Computed values

crystal	theory	remark	standard deviation over sites at the top of the valence band of the effective correlation energy U [eV]
self-trapped holes (peroxide, charge state +2) in amorphous In-Zn-O (In:Zn = 1:2)	HSE06 (relaxed in HSE06)	a learned potential made the glass; not checked against measurements, and a related check on crystals missed	0.23
self-trapped holes (a peroxide at charge +2) in amorphous In-Ga oxide (In:Ga = 1:1)	HSE06 (relaxed in HSE06)	a learned potential made the glass; not checked against measurements, and a related check on crystals missed	0.35